Simulation summary

We ran r2SCAN with spin-orbit coupling on Lu2HfO4S (space group Cmc2_1) and found that its r2SCAN Rashba coefficient αR at the CBM is 0.06 eV Å, its r²SCAN single-axis weight of the spin polarisation at the bottom of the conduction band is 70 %, its overall single-axis fraction of the CBM spin texture (r2SCAN) is 69 % and its ΔE_valley (VBM, r2SCAN) is 0.000 meV.